DFT results

| Formula | Symmetry | System | Theory | Curie temperature from energy mapping [K] | lab value |
|---|---|---|---|---|---|
| Cs2CrI4 | Cmce | - | r²SCAN+rVV10 fit to orders, Monte Carlo | 285 | - |
| La$_{4}$Fe$_{3}$O$_{12}$ | C2 | transition: Curie | r²SCAN+U fit to orders, Monte Carlo | 66 | - |
| KV(SO$_{4}$)$_{2}$ | R$\bar{3}$ | - | r²SCAN+U fit to orders, Monte Carlo | 2 | - |
| NiMnO3 | R3c | transition: Curie | r²SCAN+U fit to orders, Monte Carlo | 187 | NiMnO3 (ilmenite, R-3): Curie temperature = 164 °C |